First-principles data

When PbGe5 (space group P21) is calculated with RPBE, the energy of formation is 0.20 eV per atom.

We ran LDA (VWN) on the (100) bct Sn surface (space group I4/mmm) (9.9 Å thin film) and found that its density of states within about 0.4 eV of the Fermi level is 0.565 states/eV per atom.

We ran DFT (PBE) on a (001) slab of tetragonal ZrTi4N5 (zirconium titanium nitride) (space group I4/m) (6.4 Å thin film) (remark: doubtful) and found that its density of states within about 0.2 eV of the Fermi level is 0.450 states/eV per atom.

When a sheet of 1T-CrTe2 (space group P-3m1) (1 layer) is calculated with rev-vdW-DF2, the work function is 5.27 eV.

We ran PET-OMat-S (machine-learned potential) on orthorhombic HfWO4 (hafnium tungsten oxide) (space group Cmmm) (remark: doubtful: it relaxed to a cell whose proportions differ from the given one's by over 8%) and found that its volume is 12.6 Å³ per atom.

When the (100) tetragonal LaSbTe surface (space group P4/nmm) (11.1 Å thin film) is calculated with DFT (LDA) (remark: doubtful: it includes the strain energy of another functional's geometry), the surface energy is 1.00 J/m².

We ran DFT (r2SCAN) on the (100) orthorhombic AlGa2NP2 surface (space group Imm2) (7.2 Å thin film) and found that its electron affinity is 4.48 eV.

We ran DFT (LDA) on Al substituting for Si in SiC (space group I-4m2) (under +0.5% of biaxial strain in the (001) plane, 1 in 16) (remark: doubtful: it includes the strain energy of another functional's geometry) and found that its substitution energy is 1.72 eV.

We ran MACE-MPA-0 (machine-learned potential) on the (0001) Te-I surface (21.8 Å thin film) (remark: doubtful) and found that its surface energy is 0.27 J/m².

We ran optB88-vdW on Te5S3 (space group Pm-3m) and found that its theoretical band gap is 0.00 eV.

We ran r2SCAN+rVV10 on trigonal Sc2Ge2S5 (space group P-3m1) and found that its mean electron mass is 0.40 electron masses.

We ran PBE+D3(BJ) on a sheet of InSb3Te6 (space group Cm) (1 layer) and found that its energy of formation is -0.07 eV per atom.

When a (001) slab of monoclinic Co2Cu intermetallic (space group P2/m) (18.2 Å thin film) is calculated with r2SCAN+rVV10, the net moment is 1.23 μB per atom.

When monoclinic CsK2Cl3 (cesium potassium chloride) (space group C2/m) is calculated with DFT (LDA), the mean distance from K to its 8 nearest neighbours is 3.263 Å and the mean distance from Cs to its 8 nearest neighbours is 3.309 Å.

We ran rVV10 on a (100) slab of tetragonal Ba2SnPbO6 (barium tin lead oxide) (space group I4/m) (11.8 Å thin film) and found that its electron affinity is 5.81 eV.

When B incorporated on the Si sublattice (BSi) (site 2 of 6) in monoclinic Si3CGe2 (space group Cm) (site fraction 1/18) is calculated with DFT (PBE), the lattice constant a is 15.85 Å, the lattice constant b is 3.565 Å, the lattice constant c is 7.325 Å, the mean distance from the doped site to its nearest neighbour is 1.673 Å and the change in volume per atom is -2.721 %.

We ran DFT (PBE) on Fe substituting for Al in Co3RhAl4 (space group Im-3m) (1 in 16) (remark: doubtful) and found that its density of states within about 0.4 eV of the Fermi level is 0.456 states/eV per atom, its net spin moment of the cell is 6.198 μB and its largest spin moment on one atom is 2.910 μB.

When the (001) tetragonal VNb2CN2 surface (space group I4/mmm) (6.7 Å thin film) is calculated with DFT (r2SCAN) (remark: doubtful), the surface energy is 0.74 J/m².

We ran PET-MAD-S 1.6 (machine-learned potential) on tetragonal Al3GaTe4 (aluminum gallium telluride) (space group I-42m) and found that its volume is 27.9 Å³ per atom.

When a neutral Re vacancy (VRe) in trigonal ZrReSi (zirconium rhenium silicide) (space group P31m) (27-site supercell, all Δμ = 0 relative to the elemental phases) is calculated with DFT (r2SCAN), the defect formation energy is 2.40 eV.

When the (11-20) surface of w-BN (space group P63mc) (3.8 Å film) is calculated with HSE06@PBE, the electron affinity is 3.51 eV. Experimentally, BN (cubic, F-43m) has an electron affinity of -0.3 eV.

We ran EAM (force field) on tetragonal Co2Cu2Al intermetallic (space group I4/mmm) (remark: without LO-TO splitting) and found that its top optical phonon is 301 cm⁻¹.

When the (11-20) rhombohedral Pb2SSe surface (space group R-3m) (6.4 Å thin film) is calculated with DFT (PBEsol), the work function is 4.37 eV.

We ran DFT (PBE) on a thin (0001)-oriented layer of Ba3GaN3 (barium gallium nitride) (thickness: approx. 8 Å, indexing: ordered cell, substitution: In for outermost Ga) and found that its electron affinity is 2.41 eV.